Na3Cl2Br in P-6m2, +3% biaxial strain in the (0001) plane / DFT (PBEsol) / min. optical phonon freq. at Γ (imag. as negative): 51.88 1/cm / mean electronic dielectric constant ε_∞: 2.640
LiNaClBr in R3m / DFT (PBEsol) / min. optical phonon freq. at Γ (imag. as negative): 90.51 1/cm / mean electronic dielectric constant ε_∞: 3.009